Calculated properties

LaMoN₃ in C2/c, #15 by r2SCAN -> bulk modulus B 91 GPa
amorphous SiO₂–HfO₂ dielectric stack incorporating a layer of Nb–P–O with cation fractions of 75% Nb and 25% P by r2SCAN (remark: a learned potential made the glass) -> V_t shift -0.385 V, thickness increase 3.52 angstrom, energy per cation relative to the crystalline oxide -0.258 eV
WS₂/PdS₂ vdW heterojunction by r²SCAN+rVV10 with HSE06 band edges -> conduction band discontinuity ΔE_c (positive if higher in WS₂) 0.202 eV
orthorhombic InI (111) with an orthorhombic Bi₂GeO₅ (110) overlayer by r²SCAN+rVV10 -> ideal work of separation 0.588 J m⁻², minimum interfacial distance 2.26 angstrom, interface dipole -1.24 eV
cubic Si (110) with a chalcopyrite MgGeP₂ (100) overlayer, fit 2 by r²SCAN+rVV10 -> ideal work of separation 1.72 J m⁻², minimum interfacial distance 2.20 angstrom, interface dipole -0.467 eV
monolayer GaTe on Au(110) by r²SCAN+rVV10 -> work of adhesion W_adh for rigid separation 0.720 J m⁻², interface distance d 2.57 angstrom, contact work function 5.03 eV, E_vac(with sheet) − E_vac(without sheet) -0.927 eV
GeNbZr in I4/mmm, #139 by r2SCAN -> shear modulus G 68 GPa, E-modulus 177 GPa
monoclinic LaTaO₄ (001) with a tetragonal FePt (100) overlayer by r²SCAN+rVV10 -> minimum interfacial distance 2.02 angstrom, interface dipole 1.84 eV
monoclinic Nb₆C₅ (111̄) on a trigonal SrSb₂O₆ (112̄0) substrate by r²SCAN+rVV10 with HSE06 band edges (remark: this method failed a lab check: a barrier's change between two metals on one substrate) -> barrier height Φ_Bn 0.675 eV, barrier height Φ_Bp 4.18 eV
monoclinic Cu₂GeSe₃ (010)/orthorhombic perovskite YScO₃ (100) interface by r²SCAN+rVV10 with HSE06 band edges -> valence band discontinuity ΔE_v (positive if higher in Cu₂GeSe₃) 3.35 eV, conduction band discontinuity ΔE_c (positive if higher in Cu₂GeSe₃) -2.47 eV
GaAs/GaP on In0.1875Al0.8125P(001) by HSE06 with spin–orbit coupling -> conduction band discontinuity ΔE_c (positive if higher in GaP) -0.000898 eV, valence band discontinuity ΔE_v (positive if higher in GaAs) 0.505 eV, calculated band gap of GaAs 1.41 eV, calculated band gap of GaP 1.91 eV
P63/mmc V2AlC(0001) on P42/mmc PtS(101) by r²SCAN+rVV10 with HSE06 band edges (remark: this method failed a lab check: a barrier's change between two metals on one substrate) -> barrier height Φ_Bn 0.711 eV, barrier height Φ_Bp 0.855 eV
α-GaGeTe (0001)/rhombohedral Tl₂O (0001) interface by r²SCAN+rVV10 with HSE06 band edges -> valence band discontinuity ΔE_v (positive if higher in GaGeTe) 0.434 eV, conduction band discontinuity ΔE_c (positive if higher in GaGeTe) 0.275 eV
Y/Cd₂SeTe (001) interface by r2SCAN -> interfacial energy σ -3.37 J m⁻²
tetragonal YPO₄ (100) with a hexagonal SrIn₂P₂ (0001) overlayer by r²SCAN+rVV10 -> ideal work of separation 0.852 J m⁻², minimum interfacial distance 2.26 angstrom, interface dipole 0.222 eV
F-43m AlAs(100) on I-4 Cu2ZnSnSe4(100) by r²SCAN+rVV10 with HSE06 band edges -> valence band discontinuity ΔE_v (positive if higher in AlAs) -0.537 eV, conduction band discontinuity ΔE_c (positive if higher in AlAs) 0.680 eV
LiSnSe2 in P-1 by r2SCAN -> ΔH_f -0.7 eV/atom
ZrSSe on ZrSeS by r²SCAN+rVV10 with HSE06 band edges (remark: this method failed a lab check: barrier for holes) -> valence band discontinuity ΔE_v (positive if higher in ZrSeS) 0.101 eV
P63/mmc Ti(10-10) on P3221 SiO2(01-11) by r²SCAN+rVV10 -> minimum interfacial distance 2.03 angstrom
LaRbS₂ in R3̄m, #166 by DD-r²SCANH with spin-orbit coupling -> smallest vertical gap relative to the band gap E_g, both from DD-r2SCANH 0.26 eV
monoclinic ZnSiO₃ (010) with a WC-type ZrTe (101̄1) overlayer by r²SCAN+rVV10 (remark: this method failed a lab check: work of separation) -> ideal work of separation 1.69 J m⁻²
orthorhombic K₂S₃ (010) with a face-centered cubic Au (111) overlayer by r²SCAN+rVV10 (remark: this method failed a lab check: work of separation) -> ideal work of separation 0.654 J m⁻²
hexagonal MoS₂ (0001)/tetragonal InGaP₂ (112) [zincblende (110)] interface by r²SCAN+rVV10 with HSE06 band edges -> valence band discontinuity ΔE_v (positive if higher in MoS₂) -0.189 eV, conduction band discontinuity ΔE_c (positive if higher in MoS₂) -0.524 eV
N₈Zr₇ in P1̄, #2 by r2SCAN -> D_calc 6.57 g/cc, formation energy ΔE_cp relative to the most competing phases 3 meV/atom, E_coh 7.09 eV/atom, Fermi-level density of states 0.23 per eV per atom